First-principles data

With HSE06 on r2SCAN+rVV10 geometries, we obtain for polar orthorhombic (Pca21) ZrO2 with Ta on 12.5% of the cation sites and compensating vacancies on 3.12% of the cation sites (stress-free, one quasi-random Zr27Ta4O64 cell) (remark: not checked against measurements) a calculated E_g (counting any defect levels) of 4.96 eV.